Calculations on an ordered monolayer of the alcohol C12H26O (R-OH → RO* + H*, R = dodecyl, H* on a surface anion) on clean (1̄11) surface of monoclinic ZrO₂ with optB88-vdW on rev-vdW-DF2 geometries (remark: this kind of calculation missed its lab check; at one density or more, protons moved, so the layer isn't quite the equation's product) yield a coverage Γ with the lowest energy per adsorbed molecule (2.25 or 4.51) of 2.25 molecules/nm².